Calculated properties

orthorhombic tungsten molybdenum sulfide (W3MoS8) (No. 25), substitutional P on the S site (site 1 of 4), 1/16 substitution by PBE+D3(BJ) → energy of substitution 1.8 eV
trigonal Ge1 Si1 (No. 156), substitutional S on the Ge site (site 1 of 3), 1/12 substitution by PBEsol (remark: doubtful) → energy of substitution 0.9 eV
KAu4Sn2 (I4/mcm), La substituting for K, 1 in 4 by PBE (remark: doubtful) → energy of substitution -0.7 eV
NaLiNb2O6 (R3), Ta substituting for Nb (site 2 of 2), 1 in 8 by r2SCAN (remark: doubtful: it includes the strain energy of another functional's geometry) → energy of substitution -1.2 eV
SiSn (P3m1), As substituting for Sn (next to 3 Si and 1 Sn), 1 in 12 by PBE → energy of substitution 0.4 eV
monoclinic zinc sulfide (ZnS) (No. 8), substitutional I on the S site (site 4 of 5), 1/15 substitution by vdW-DF-cx (remark: doubtful: it includes the strain energy of another functional's geometry) → energy of substitution 2.6 eV
monoclinic hafnium titanium oxide (HfTi3O8) (No. 8), substitutional Bi on the Ti site (site 1 of 3), 1/9 substitution by r2SCAN → energy of substitution 7.8 eV
monoclinic indium gallium nitride (InGa2N3) (No. 8), substitutional Pb on the In site (site 1 of 2), 1/4 substitution by r2SCAN (remark: doubtful: it includes the strain energy of another functional's geometry) → energy of substitution 2.6 eV
orthorhombic cadmium manganese telluride (Cd3MnTe4) (No. 25), substitutional I on the Te site (next to 3 Cd and 1 Mn), 1/16 substitution by PET-OMat-S (machine-learned potential) → energy of substitution 0.1 eV
rhombohedral gallium aluminum oxide (GaAl3O6) (No. 146), substitutional Si on the Ga site, 1/4 substitution by PBEsol → energy of substitution 1.5 eV
cassiterite (SnO2), substitutional Si on the Sn site, 1/8 substitution by PBEsol (remark: doubtful) → energy of substitution -2.0 eV
NbCo2 (Fd-3m), Ti substituting for Nb, 1 in 8 by PBEsol → energy of substitution -0.4 eV
monoclinic tantalum niobium carbide (TaNbC) (No. 10), substitutional Hf on the Ta site (site 1 of 2), 1/8 substitution by SevenNet-0 (machine-learned potential) → energy of substitution -0.3 eV
cubic intermetallic InSn (No. 221), substitutional Ge on the In site, 1/16 substitution by PBEsol (remark: doubtful) → energy of substitution 0.2 eV
AuAg5 (P-3m1), Pd substituting for Ag (site 2 of 3), 1 in 20 by PBE (remark: doubtful: it includes the strain energy of another functional's geometry) → energy of substitution -0.2 eV
hexagonal Se1 Te1 W1 (No. 186), substitutional Mo on the W site, doped at 1 in 8, biaxially strained by -1.5% in the (0001) plane by r²SCAN+rVV10 (remark: doubtful: it includes the strain energy of another functional's geometry) → energy of substitution -0.6 eV